Computed values

At the r²SCAN ΔSCF on r²SCAN+rVV10 geometries level, a surface As atom (bonded to 3 In, and to In of the adsorbate; 0.3 Å below the adsorbate-free surface's top heavy atom) beside the adsorbed product of the step InMe3 → InMe2* + Me* on bare (110) face of InAs (adsorption density 0.64 nm⁻²) (remark: its lab check passed, but had no case like this; the product may have lower forms) shows a core-level As 3d5/2 binding-energy shift (relative to the substrate's own line) of 0.14 eV, an initial-state part of the As 3d5/2 shift (relative to the substrate's own line) of -0.01 eV and a final-state (screening) part of the As 3d5/2 shift (relative to the substrate's own line) of 0.15 eV.
At the r²SCAN ΔSCF on r²SCAN+rVV10 geometries level, an As atom (bonded to 3 Pd of the surface) of reacted AsH3 (split into As (on Pd) and 3 × H (on Pd)) on clean (111) surface of palladium (adsorption density 0.95 nm⁻²) (remark: not checked against measurements; other products may be lower) shows a core-level As 3d5/2 binding-energy shift (relative to As bonded to 3 H in gaseous AsH3, after adding the adsorbate-free surface's work function) of -2.94 eV, an initial-state part of the As 3d5/2 shift (relative to As bonded to 3 H in gaseous AsH3, after adding the adsorbate-free surface's work function) of 1.51 eV and a final-state (screening) part of the As 3d5/2 shift (relative to As bonded to 3 H in gaseous AsH3, after adding the adsorbate-free surface's work function) of -4.45 eV.